Computed values

LDA gives Al4N2PAs(11-20) (P3m1, #156) (3.5 Å film) a calculated Eg of 2.56 eV.

B3PW91 predicts that the P_N defect (site 3 of 3) in Al3In2N5 (I-4m2, #119) (1 in 25) has a calculated largest energy gap near the Fermi level of 2.509 eV and a calculated energy gap between occupied and unoccupied states of 2.509 eV.

HSE06 predicts that Cu5Mg(10-10) (R32, #155) (5.2 Å film) has a calculated Eg of 0.00 eV.

PBEsol gives HfAg2BaSe4(001) (I222, #23) (12.7 Å film) an EA of 3.86 eV.

r2SCAN gives 2H-silver(10-11) (10.9 Å film) a near-Fermi-level density of states (DOS, window half-width ≈ 0.2 eV) of 0.285 states/eV per atom.

PBEsol predicts that GaIn3Ti2Dy (Fmm2, #42) has a calculated Eg of 0.00 eV.

PBEsol predicts that CdMgTe2(010) (C2/m, #12) (10.5 Å film) has a γ_surf of 0.51 J m⁻².

HSE06 predicts that CdZnCs4Sb2H2 (Pm, #6) has a calculated Eg of 1.96 eV.